compound	theory	remark	total thermal conductivity at 300 K [W/(m K)]	electronic thermal conductivity at 300 K [W/(m K)]	vibrational thermal conductivity at 300 K [W/(m K)]
W58Ta5B37 metallic glass (at.%)	r2SCAN	a learned potential made the glass; this method failed its lab check	4.87	4.34	0.53